Calculated properties

InGaZnO4 in a low-density amorphous state at 4.75 g/cm³, Zn atom (bonded to 4 O at 1.90 to 2.10 Å), quenched structure 1, no defects / HSE06 on r²SCAN geometries (remark: such values missed their lab check; a learned potential made the glass) / ⁶⁷Zn NMR quadrupolar coupling parameter C_Q: 27.2 MHz